Task: estimate the r²SCAN result for W-doped InGaZnO₄ (R3m, 11.1% of In sites substituted, 1.4×10²¹ cm⁻³) (crystal with Ga and Zn in separate layers, periodic array of neutral dopants, at the undoped r2SCAN lattice, site symmetry m, no spin-orbit coupling) (remark: not checked against measurements; its carriers are neither clearly free nor bound).
Answer: mean energy of the majority-spin W d level in the conduction band (above the valence band edge) 2.43 eV, bottom of the majority-spin W d level in the conduction band (above the valence band edge) 2.13 eV, top of the majority-spin W d level in the conduction band (above the valence band edge) 2.73 eV, filling of the majority-spin W d level in the conduction band 85 % and share on W of the majority-spin W d level in the conduction band 71 %